First-principles data

According to rev-vdW-DF2, Al(CH3)3I adsorbed on Al-terminated θ-CuAl2(001) (remark: some starts fell apart, so it may be short-lived) has a shortest bond from adsorbate C to surface Al of 2.42 Å, a shortest bond from adsorbate I to surface Al of 2.79 Å, a longest Al-C bond length within the adsorbate of 2.05 Å and a Al-I bond length within the adsorbate of 2.82 Å.
At the PBEsol level, (Zn, Sn)-codoped w-AlN with Zn on 25% and Sn on 25% of cation sites (cell and ions relaxed to zero stress, single Al$_{24}$Zn$_{12}$Sn$_{12}$N$_{48}$ SQS cell) (remark: not checked against measurements) shows a lattice constant a of 3.239 Å and a lattice constant c of 5.233 Å.
According to PBEsol + Boltzmann transport with a constant mean free path, EuGe2-type calcium disilicide (space group No. 164) (relaxed using the r2SCAN functional) (remark: the same calculation in r2SCAN missed its lab check; the mean Hall coefficient's sign depends on the scattering that is assumed) has an ordinary weak-field Hall coefficient at 295 K (negative if electron-like) (field along a) of -3.42 ×10⁻¹⁰ m³/C, an ordinary weak-field Hall coefficient at 295 K (negative if electron-like) (field along c) of -10.5 ×10⁻¹⁰ m³/C and an ordinary weak-field Hall coefficient at 295 K (negative if electron-like) (averaged over directions) of -5.79 ×10⁻¹⁰ m³/C.
According to HSE06, N interstitial in a metal–insulator–metal stack of amorphous Al$_{2}$O$_{3}$ with Ru(0001) electrodes (1.1 Å from the outermost electrode layer at interface 1, areal density 10.5×10¹³ cm⁻²) (remark: one site in one model; its own relaxation would lower it; run without spin; not checked against measurements) has a formation energy at the electrode's Fermi level (against N2 molecules) of -1.07 eV.